[PBEsol] rutile-type TiO₂, (101) film clamped to the lattice of SnO2, space group Pc (remark: not checked against measurements): strain energy with respect to the stress-free structure = 115.3 meV per formula unit, average biaxial stress (+ tensile, − compressive) = 10.2 GPa, in-plane epitaxial strain applied through basal lattice constant a (positive for tension) = 3.83 %, in-plane misfit strain from the c lattice constant (tensile positive) = 9.26 %
[PBEsol] periodic stack of TiO₂ and SiO₂ (100) layers sharing one rutile lattice, 2 and 1 cation planes in turn, stress-free, space group Pnnm, the ideal rutile cell's axes, single domain at 0 K and fixed strain (remark: the same calculation in r2SCAN+rVV10 missed its lab check; undoped rutile TiO2 comes out much too soft): average static dielectric constant = 57.7, static permittivity ε_⊥ perpendicular to the layers = 32.2, a-axis static dielectric constant = 32.2, zero-frequency dielectric constant for E ∥ b = 28.2, static dielectric constant along c = 113
[r²SCAN+rVV10] GaN(0001) with 75% of the surface Ga atoms terminated by OH and 25% by H₂O, after replacement of 2.9 OH/nm² with Cl, lateral cell area of 1.05 nm² (remark: the polar slab has an unscreened field; the starting surface has a lower form): broken back-bond count per simulation cell = 0.0
[optB88-vdW//r²SCAN+rVV10] a-TiO₂ with an OH site density of 4.1 sites/nm², reaction O-H* + MoCp2H2 → O-MoH2(C5H5)* + CpH (MoCp2H2 = bis(cyclopentadienyl)dihydridomolybdenum), lateral cell area: 1.46 nm² (remark: not checked against measurements; one patch of a glass that a learned potential made): reaction energy from the separated reactants to the adsorbed products = -0.23 eV, reaction energy from the separated reactants to the separated products = 0.31 eV, ΔE_rxn (separated reactants → separated products, surface annealed) = 0.13 eV, E_des of the gaseous product = 0.54 eV
[HSE06 on r²SCAN geometries] bare rutile SnO2(110), recoil ejection of O from the surface, outermost O atom with 2 O-Sn bonds to the surface, recoil along the outward surface normal, 1.29 nm² cell, 0 K (remark: not checked against measurements; not converged with the k-mesh): rigid dissociation energy for loss of neutral O (no atoms relaxed) = 5.29 eV
[LC-ωPBE-D3(BJ)/SMD//B3LYP-D4 with no outer waters] aqueous half-reaction [MnO4]⁻ + H⁺ + e⁻ ⇌ [MnO3(OH)]⁻ (remark: the same calculation in ωB97M-V/SMD missed its lab check; the method's mean absolute error on like measurements is 0.44 V): E° vs SHE = 1.63 V
[HSE06] diamond cubic Si [Fd-3m], Au on Si's site next to interstitial F, charge -1, spin 1/2, about Cs symmetry, nucleus: Si with 4 Si at 2.35 to 2.36 Å, 3.79 Å from the atom with the most spin (remark: sensitive to the k-mesh; the isotropic part lacks core polarization): ²⁹Si isotropic hyperfine coupling constant = -27.9 MHz, anisotropic ²⁹Si hyperfine constant b (A∥ = a + 2b) = -3.85 MHz
[ωB97X-D3(BJ)] encounter complex for gas-phase formation of Mo(N(CH₃)₂)F₅ and SiH₃F from MoF₆ and SiH₃N(CH₃)₂ by ligand exchange, spin singlet: r_Si–F (bond formed during the reaction) = 2.49 Å, Mayer bond index of the Si-F bond that the reaction creates = 0.08
[transition-state theory on rev-vdW-DF2//r²SCAN+rVV10 (no better than guessing on published processes)] bare Ru(0001) against SiOCH (modelled by methylated amorphous SiO₂ with 2.8 Si-CH₃ and 1.4 OH per nm²), initial uptake of bis(ethylcyclopentadienyl)ruthenium after the inhibitor trimethoxy(propyl)silane (100 Pa; a layer with a one-molecule gap in each cell wherever it stays), P_prec = 10 Pa (remark: this method missed its lab check on sticking probabilities; first steps on ideal surfaces, not a film's selectivity; one patch of a glass that a learned potential made; the slab may have a lower form; this approach missed its lab check on selectivity; uptake on SiOCH may be too high): log10(R_Ru(0001)/R_SiOCH) for uptake at 250 °C = 17.8, log10(R_Ru(0001)/R_SiOCH) for uptake at 350 °C = 15.0
[CCSD(T)//ωB97X-D3(BJ)] gaseous RuS2, name: ruthenium disulfide (remark: not checked against measurements; a ground state's spin is unsure): vertical first electron affinity = 2.23 eV, adiabatic electron affinity E_ea = 2.46 eV, anion vertical electron detachment energy (VEDE) = 2.79 eV
[ωB97M-V/SMD//B3LYP-D4] third transition state in the aqueous cleavage of the Ge-O bond of GeF3-OSiH3 (a cluster model of SiGe's oxide) by F⁻, 3 further explicit waters, etchant at 1 mol/L, associative path; at this point: 2 H transfers: Wiberg index of the scissile Ge–O bond to the leaving group = 0.45, q_IAO(central Ge) = 1.82 e, charge of the departing O atom in the intrinsic atomic orbital basis = -0.90 e
[r2SCAN] Nb [Im3̄m, cubic], pure shear stress on the (123) plane in the [111̄] direction (remark: the structure may change to another form before the highest stress): length of the most stretched Nb–Nb bond at 1.92% shear strain = 2.893 Å, length of the most stretched Nb–Nb bond at 2.4% shear strain = 2.901 Å, length of the most stretched Nb–Nb bond at 3.5% shear strain = 2.919 Å, length of the most stretched Nb–Nb bond at 7% shear strain = 2.980 Å, length of the most stretched Nb–Nb bond at 10.5% shear strain = 3.047 Å, length of the most stretched Nb–Nb bond at 14% shear strain = 3.106 Å
[harmonic transition-state theory on RPBE//rev-vdW-DF2] SiC(ads) → C(ads) + Si(ads) on Rh(111): log₁₀ of the forward rate constant k_f (s⁻¹) at 200 °C = 10.2, log₁₀ of the forward rate constant k_f (s⁻¹) at 300 °C = 10.6, log₁₀ of the forward rate constant k_f (s⁻¹) at 400 °C = 10.9, lg(k_rev/s⁻¹) at 300 °C, site-normalised, unit coverages = 7.7
[ωB97M-V//ωB97X-D3(BJ)] gas-phase dissociative electron attachment e⁻ + SiH3(vinyl) → SiH2(vinyl) + H⁻ (remark: not checked against measurements): reaction threshold energy from thermochemistry at 0 K = 3.09 eV
[CCSD(T)//PBE0-D3(BJ)] gas-phase reaction SiF3(NMe2) → SiHF3 + MeN=CH2 (remark: not checked against measurements): one-step enthalpy of the transition state relative to the reactants at 298 K = 335.3 kJ mol⁻¹
[r²SCAN+rVV10] clean Ru(0001), inhibitor layer of dichlorodimethylsilane (bound by SiMe2Cl2 → SiC2H5Cl2* + ½ H2), in-plane cell area 1.57 nm², areal density of 0.6 molecules/nm²: fraction of surface area covered by the molecules' vdW spheres = 0.20, maximum pinhole diameter = 9.8 Å, mean height of the topmost atoms of the molecules above the surface = 5.4 Å